Within transition-state theory on r²SCAN+rVV10, the reaction Ru(EtCp)2 → C14H17Ru* + H* (by C-H scission; Ru(EtCp)2 = bis(ethylcyclopentadienyl)ruthenium) at a full inhibitor layer of methanesulfonic acid (bound by MeSO3H → CH3SO3* + ½ H2; 5.7 per nm²) on bare ruthenium(0001) (surface cell area 1.57 nm², p = 10 Pa) (remark: not checked against measurements; an inhibitor lifts off the surface, over an unknown barrier; assumes that the H is carried off; includes a rearrangement of the surface; the inhibitors move aside, over an unknown barrier; with estimated vibrations) is found to have a log₁₀ of the net reaction rate per surface site (s⁻¹) at 150 °C, side reactions ignored of -17.4, a log₁₀ of the net reaction rate per surface site (s⁻¹) at 250 °C, side reactions ignored of -14.4 and a log₁₀ of the net reaction rate per surface site (s⁻¹) at 350 °C, side reactions ignored of -12.3.
Within transition-state theory on r²SCAN+rVV10, the reaction MoO2Cl2 → MoOCl2* + O* at a full inhibitor layer of hexafluoroacetylacetone (enol) (bound by Hhfac → C5HO2F6* + ½ H2; 2.6 per nm²) on bare molybdenum(110) (surface cell area 1.54 nm², p = 10 Pa) (remark: not checked against measurements; from a constrained structure, not a true saddle; other bonds change too; the inhibitors move aside, over an unknown barrier; the rate leaves out the wait in a deeper state, so may be far too fast; the top may be a constrained point on the way into the layer; with estimated vibrations) is found to have a log₁₀ of the net reaction rate per surface site (s⁻¹) at 250 °C, side reactions ignored of -6.9, a log₁₀ of the net reaction rate per surface site (s⁻¹) at 400 °C, side reactions ignored of -5.5 and a log₁₀ of the net reaction rate per surface site (s⁻¹) at 550 °C, side reactions ignored of -4.5.
The reaction O-H* + MoF6 → O-MoF5* + HF at a full inhibitor layer of bis(dimethylamino)dimethylsilane (bound by SiMe2(NMe2)2 + H* → SiC4H12N* + C2H7N; 2.1 per nm²) on OH-terminated amorphous SiO₂ (4.1 OH nm⁻²) (surface cell area 1.45 nm², p = 10 Pa) was studied in transition-state theory on r²SCAN+rVV10 (remark: not checked against measurements; one patch of a glass that a learned potential made; the slab has a lower form; with estimated vibrations), where its log₁₀ of the net reaction rate per surface site (s⁻¹) at 250 °C, side reactions ignored equals -6.0, its log₁₀ of the net reaction rate per surface site (s⁻¹) at 400 °C, side reactions ignored equals -4.8 and its log₁₀ of the net reaction rate per surface site (s⁻¹) at 550 °C, side reactions ignored equals -4.0.
The reaction [C5H7O2]* + RuCp2 → C5H5* + [C5H7O2]Ru(C5H5) (RuCp2 = bis(cyclopentadienyl)ruthenium) at a full inhibitor layer of acetylacetone (enol) (bound by Hacac + NH2* → C5H7O2* + NH3; 3.4 per nm²) on amorphous Si₃N₄ with 4.3 NH₂ and 4.3 NH per 100 Å² of surface (surface cell area 1.16 nm², p = 10 Pa) was studied in transition-state theory on r²SCAN+rVV10 (remark: not checked against measurements; from a constrained structure, not a true saddle; its edge-sharing tetrahedra may be unusually reactive; one patch of a glass that a learned potential made; the final products' energy is unknown; the slab has a lower form; with estimated vibrations), where its log₁₀ of the net reaction rate per surface site (s⁻¹) at 150 °C, side reactions ignored equals -77.2, its log₁₀ of the net reaction rate per surface site (s⁻¹) at 250 °C, side reactions ignored equals -62.5 and its log₁₀ of the net reaction rate per surface site (s⁻¹) at 350 °C, side reactions ignored equals -52.6.
Within transition-state theory on HSE06-D3(BJ)//r²SCAN+rVV10, the reaction O-H* + MoCl5 → O-MoCl4* + HCl at a full inhibitor layer of benzotriazole (bound by benzotriazole + OH* → C6H4N3* + H2O; 3.6 per nm²) on amorphous Al2O3 with 7.2 OH per nm² (1.11 nm² cell, gas at 10 Pa) (remark: not checked against measurements; a structure isn't fully relaxed; from a constrained structure, not a true saddle; one patch of a glass that a learned potential made; the final products' energy is unknown; the slab has a lower form; with estimated vibrations) is found to have a log₁₀ of the net reaction rate per surface site (s⁻¹) at 250 °C, side reactions ignored of -35.1, a log₁₀ of the net reaction rate per surface site (s⁻¹) at 400 °C, side reactions ignored of -27.8 and a log₁₀ of the net reaction rate per surface site (s⁻¹) at 550 °C, side reactions ignored of -23.2.
Within transition-state theory on r²SCAN+rVV10, the reaction O-H* + MoCl5 → O-MoCl4* + HCl at a full inhibitor layer of bis(dimethylamino)dimethylsilane (bound by SiMe2(NMe2)2 + H* → SiC4H12N* + C2H7N; 2.3 per nm²), less one molecule per cell, on hydroxylated m-ZrO₂(-111) surface (4.5 bridging OH/nm²) (surface cell area 1.33 nm², p = 10 Pa) (remark: not checked against measurements; with estimated vibrations) is found to have a log₁₀ of the net reaction rate per surface site (s⁻¹) at 250 °C, side reactions ignored of -3.2, a log₁₀ of the net reaction rate per surface site (s⁻¹) at 400 °C, side reactions ignored of 0.6 and a log₁₀ of the net reaction rate per surface site (s⁻¹) at 550 °C, side reactions ignored of 2.9.
The reaction O-H* + HfCp(NMe2)3 → O-Hf(C5H5)(NMe2)2* + HNMe2 (HfCp(NMe2)3 = (cyclopentadienyl)tris(dimethylamido)hafnium) at a full inhibitor layer of pyrrole (bound by pyrrole + OH* → C4H4N* + H2O; 3.3 per nm²), less one molecule per cell, on OH-terminated amorphous HfO₂ (6.7 OH nm⁻²) (surface cell area 1.19 nm², p = 10 Pa) was studied in transition-state theory on optB88-vdW//r²SCAN+rVV10 (remark: not checked against measurements; a spectator ligand has slipped on or left its metal; an unconfirmed saddle; one patch of a glass that a learned potential made; the separated products may be too high; with estimated vibrations), where its log₁₀ of the net reaction rate per surface site (s⁻¹) at 150 °C, side reactions ignored equals -7.7, its log₁₀ of the net reaction rate per surface site (s⁻¹) at 250 °C, side reactions ignored equals -4.7 and its log₁₀ of the net reaction rate per surface site (s⁻¹) at 350 °C, side reactions ignored equals -4.6.
The reaction Ru(tmm)(CO)3 → Ru(tmm)(CO)2* + CO (Ru(tmm)(CO)3 = tricarbonyl(trimethylenemethane)ruthenium) at a full inhibitor layer of bis(dimethylamino)dimethylsilane (bound by SiMe2(NMe2)2 + H* → SiC4H12N* + C2H7N; 2.0 per nm²) on OH-terminated amorphous TiO₂ (4.1 OH nm⁻²) (surface cell area 1.46 nm², p = 10 Pa) was studied in transition-state theory on optB88-vdW//r²SCAN+rVV10 (remark: not checked against measurements; one patch of a glass that a learned potential made; with estimated vibrations), where its log₁₀ of the net reaction rate per surface site (s⁻¹) at 150 °C, side reactions ignored equals -14.4, its log₁₀ of the net reaction rate per surface site (s⁻¹) at 250 °C, side reactions ignored equals -11.8 and its log₁₀ of the net reaction rate per surface site (s⁻¹) at 350 °C, side reactions ignored equals -10.0.
Within transition-state theory on rev-vdW-DF2//r²SCAN+rVV10, the reaction Co(CO)3(NO) → Co(CO)2(NO)* + CO* on bare copper(111) (surface cell area 0.88 nm², p = 10 Pa) (remark: this method missed its lab check on sticking probabilities; the product can fall back, so it assumes a further step that takes 1 s) is found to have a log₁₀ of the net reaction rate per surface site (s⁻¹) at 150 °C, side reactions ignored of 0.4, a log₁₀ of the net reaction rate per surface site (s⁻¹) at 250 °C, side reactions ignored of -2.2, a log₁₀ of the net reaction rate per surface site (s⁻¹) at 350 °C, side reactions ignored of -3.9 and a log₁₀ of the net reaction rate per surface site (s⁻¹) at 450 °C, side reactions ignored of -5.1.
Within transition-state theory on rev-vdW-DF2//r²SCAN+rVV10, the reaction O-H* + Ru(EtCp)(NC4H4) → O-Ru(EtCp)* + pyrrole (Ru(EtCp)(NC4H4) = (ethylcyclopentadienyl)(pyrrolyl)ruthenium) on TiN(111) capped by 1 ML O in the next-layer N positions, with one in three O bearing H (surface cell area 0.93 nm², p = 10 Pa) (remark: this method missed its lab check on sticking probabilities; a higher saddle may lie on the way; an unconfirmed saddle) is found to have a log₁₀ of the net reaction rate per surface site (s⁻¹) at 150 °C, side reactions ignored of -6.7, a log₁₀ of the net reaction rate per surface site (s⁻¹) at 250 °C, side reactions ignored of -5.6, a log₁₀ of the net reaction rate per surface site (s⁻¹) at 350 °C, side reactions ignored of -4.9 and a log₁₀ of the net reaction rate per surface site (s⁻¹) at 450 °C, side reactions ignored of -4.3.
The reaction MoO2Cl2 → MoO2Cl* + Cl* on bare cubic TaN(100), distorted (surface cell area 1.54 nm², p = 10 Pa) was studied in transition-state theory on rev-vdW-DF2//r²SCAN+rVV10 (remark: this method missed its lab check on sticking probabilities; a higher saddle may lie on the way; a structure isn't fully relaxed; its electronic state is in doubt; the ideal slab's distortion is peculiar to this cell; the product can fall back, so it assumes a further step that takes 1 s; the product is barely a minimum; the saddle may be that of another motion), where its log₁₀ of the net reaction rate per surface site (s⁻¹) at 150 °C, side reactions ignored equals -10.0, its log₁₀ of the net reaction rate per surface site (s⁻¹) at 250 °C, side reactions ignored equals -8.0, its log₁₀ of the net reaction rate per surface site (s⁻¹) at 350 °C, side reactions ignored equals -6.7 and its log₁₀ of the net reaction rate per surface site (s⁻¹) at 450 °C, side reactions ignored equals -5.7.
The reaction HfCp(NMe2)3 → Hf(C5H5)(NMe2)2* + NMe2* (HfCp(NMe2)3 = (cyclopentadienyl)tris(dimethylamido)hafnium) at a full inhibitor layer of hexanethiol (bound by HexSH → C6H13S* + ½ H2; 6.1 per nm²) on bare tungsten(110) (surface cell area 1.48 nm², p = 10 Pa) was studied in transition-state theory on rev-vdW-DF2//r²SCAN+rVV10 (remark: not checked against measurements; a structure isn't fully relaxed; a surface atom is drawn up, over an unknown barrier; from a constrained structure, not a true saddle; the final products' energy is unknown; with estimated vibrations), where its log₁₀ of the net reaction rate per surface site (s⁻¹) at 150 °C, side reactions ignored equals -127.8, its log₁₀ of the net reaction rate per surface site (s⁻¹) at 250 °C, side reactions ignored equals -104.7 and its log₁₀ of the net reaction rate per surface site (s⁻¹) at 350 °C, side reactions ignored equals -89.0.